{"compound": "4H-SiC", "space_group": "No. 186", "system": "vacancy on the Si sublattice paired with a vanadium dopant on a Si site, 4H polytype, charge -1, spin 1, on the hexagonal site of Si and the quasi-cubic site of Si, about Cs symmetry, nucleus: Si with 4 C at 1.83 to 1.90 Å, 3.7 Å from the atom with the most spin, mean of 2 alike", "method": "r2SCAN on HSE06 geometries", "net spin within the atom's Voronoi cell [electrons]": 0.001}
{"compound": "ferroelectric orthorhombic HfO2", "system": "Ta–Sc complex (TaHf–ScHf), charge -1, spin 1/2, about C1 symmetry, nucleus: Hf with 7 O at 2.04 to 2.25 Å, 3.51 Å from the atom with the most spin", "method": "r2SCAN on HSE06 geometries", "remark": "the electron may be partly the host's own", "net spin within the atom's Voronoi cell [electrons]": 0.005}
{"compound": "hafnium zirconium oxide (HfZrO4)", "space_group": "No. 7", "system": "N–N complex (NO–NO), polar orthorhombic phase, Hf and Zr in alternate (001) planes, charge +1, spin 1/2, on the O site with 1 Hf and 2 Zr at a mean 2.11 Å and the O site with 1 Hf and 2 Zr at a mean 2.11 Å, about C1 symmetry, nucleus: Hf with 6 O at 2.04 to 2.25 Å and 1 N at 2.34 Å, 3.18 Å from the atom with the most spin", "method": "PBEsol on HSE06 geometries", "net spin within the atom's Voronoi cell [electrons]": 0.038}
{"compound": "diamond cubic Si", "space_group": "Fd-3m", "system": "Bi on Si's site next to a vacancy of Si, charge 0, spin 1/2, about Cs symmetry, nucleus: Si with 4 Si at 2.36 Å, 3.83 Å from the atom with the most spin, mean of 2 alike", "method": "r2SCAN on HSE06 geometries", "remark": "the ground state is unsure; may be spin-contaminated", "net spin within the atom's Voronoi cell [electrons]": 0.034}